With PBEsol, we obtain for ordered Ta₀.₅Nb₀.₅W [F-43m] (on the lattice of TaW2Mo) an electronic density of states near the Fermi level (within about 0.2 eV) of 0.634 states/eV per atom. With PBEsol+SOC, we obtain for Fe1 Ru1 Y2 Zn1 [Imm2] an electronic density of states near the Fermi level (within about 0.2 eV) of 0.809 states/eV per atom, a max. atomic spin moment m_s of 1.941 μB and a maximum magnitude of the site-projected orbital moment of 0.063 μB. Calculations on Al2 As1 In3 N4 [R3m] (-2% biaxial strain in the (10-10) plane) with WC yield an electronic density of states near the Fermi level (within about 0.2 eV) of 0.053 states/eV per atom. With rSCAN, we obtain for Ba2 Cu1 Pd1 [R3m] an electronic density of states near the Fermi level (within about 0.2 eV) of 0.855 states/eV per atom and an avg. Fermi velocity v_F of 3.473 10⁵ m/s. With PBEsol, we obtain for ordered Zr₀.₅Ti₀.₅Si [P2₁/m] an electronic density of states near the Fermi level (within about 0.2 eV) of 0.298 states/eV per atom, a G_Hill of 98.93 GPa, a VRH-averaged elastic modulus E of 243.9 GPa, an energy relative to the Pmn21 phase of 16.12 meV atom⁻¹, a Poisson's ratio ν_H in the Hill approximation of 0.233 and a polycrystalline longitudinal sound velocity of 7.480 km/s. With LDA, we obtain for alpha-ThSi2-type LaSi₂ an electronic density of states near the Fermi level (within about 0.2 eV) of 0.468 states/eV per atom. Calculations on Ga2 Pt1 Rh3 [P2/m] with WC yield an electronic density of states near the Fermi level (within about 0.2 eV) of 0.704 states/eV per atom. With MS2, we obtain for SrTi2Pt2 [I4/mmm] an electronic density of states near the Fermi level (within about 0.2 eV) of 0.662 states/eV per atom. With r²SCAN+rVV10, we obtain for Ag2CdPbO4 [I-42m] an electronic density of states near the Fermi level (within about 0.2 eV) of 0.310 states/eV per atom. With LDA, we obtain for C1 Ga1 Hf2 [R3m] an electronic density of states near the Fermi level (within about 0.2 eV) of 0.280 states/eV per atom, an avg. Fermi velocity v_F of 5.791 10⁵ m/s and an energy relative to the P63/mmc phase of 32.40 meV atom⁻¹. With HSE06, we obtain for Au2 Ir1 Zn3 Zr3 [P-62m] an electronic density of states near the Fermi level (within about 0.2 eV) of 0.428 states/eV per atom. With r2SCAN, we obtain for Hf1 N1 Nb1 [Cmmm] an electronic density of states near the Fermi level (within about 0.2 eV) of 0.522 states/eV per atom, a polarization-averaged intraband plasma energy of 4.685 eV and a product of resistivity and electron mean free path, averaged over directions of 11.55 10⁻¹⁶ Ω m². With PBEsol, we obtain for Au2 Ta1 [P6/mmm] an electronic density of states near the Fermi level (within about 0.2 eV) of 0.316 states/eV per atom, an avg. Fermi velocity v_F of 6.476 10⁵ m/s, a G_Hill of 71.57 GPa, a VRH-averaged elastic modulus E of 193.5 GPa, an elastic constant C11 of 352.7 GPa and an elastic constant C12 of 187.8 GPa. Calculations on Ba3 Ge1 N1 [Pm-3m] (on the lattice of Ba3SnN) with vdW-DF-cx yield an electronic density of states near the Fermi level (within about 0.2 eV) of 1.466 states/eV per atom. Calculations on Ca4Ni [Pm-3m] with HISS yield an electronic density of states near the Fermi level (within about 0.2 eV) of 0.575 states/eV per atom. With r²SCAN+SOC, we obtain for Y2GeC [R-3m] an electronic density of states near the Fermi level (within about 0.2 eV) of 0.236 states/eV per atom and an avg. Fermi velocity v_F of 7.069 10⁵ m/s.